First-principles data

| Crystal | System | Functional | Remark | Bond length Co-H [Å] | Shortest bond length Co-Co [Å] | Longest bond length Co-Co [Å] |
|---|---|---|---|---|---|---|
| bare (0001)-oriented cobalt surface | surface Co atom (bonded to H and 9 Co; level with the adsorbate-free surface's top heavy atom; one of 2 alike) beside reacted SiHCl3 (split into Cl2Si (on Co), H (on Co) and Cl (on Co)), coverage 1.19 per nm² | r²SCAN+rVV10 | other products may be lower | 1.82 | 2.40 | 2.51 |